- (22-1)-oriented ScTi<sub>5</sub>N<sub>4</sub> surface in P-1: DFT-PBEsol work function 3.25 eV
- Y3Bi5O12 in I-43m: G0W0@r2SCAN (with r2SCAN's spin-orbit coupling added) calculated lowest direct G₀W₀ quasiparticle gap including SOC 4.25 eV, calculated minimum direct gap minus fundamental gap from G0W0 with spin-orbit coupling 0.00 eV